First-principles data

| Compound | Symmetry | Method | Result |
|---|---|---|---|
| Zr₂Mo₃Si₄ | P2₁/c | r2SCAN | mean atoms-in-molecules (AIM) charge on Zr 1.49 e; mean atoms-in-molecules (AIM) charge on Mo 0.16 e; mean atoms-in-molecules (AIM) charge on Si -0.86 e |
| HfGa₂Al₈ | Immm | r2SCAN | mean atoms-in-molecules (AIM) charge on Hf 0.72 e; mean atoms-in-molecules (AIM) charge on Ga -0.88 e; mean atoms-in-molecules (AIM) charge on Al 0.13 e |
| Sn₃(P₂O₇)₂ | P2₁/c | r2SCAN | mean atoms-in-molecules (AIM) charge on Sn 1.96 e; mean atoms-in-molecules (AIM) charge on P 3.87 e; mean atoms-in-molecules (AIM) charge on O -1.53 e |
| Ba₃Ag₉Au₂ | Immm | r2SCAN | mean atoms-in-molecules (AIM) charge on Ba 1.29 e; mean atoms-in-molecules (AIM) charge on Ag -0.28 e; mean atoms-in-molecules (AIM) charge on Au -0.66 e |